Calculated properties

- A-type Y2O3 [P-3m1], (0001) surface, 11.8 Å film: HSE06@PBE electron affinity 1.78 eV [experiment: Y2O3 (Ia-3): electron affinity 1.84 eV]